First-principles data

formula, space group, case, theory, remark, result
rhombohedral bismuth antimonide BiSb, "R3m, rhombohedral", -, DFT-HSE06, doubtful: the gap is so narrow that the bands may be crossed or inverted, calculated band gap E_g 0.09 eV
In2Ga3YN6, P3m1, -1.5% biaxial strain in the (0001) plane, DFT-PBE, -, calculated minimum direct band gap 0.622 eV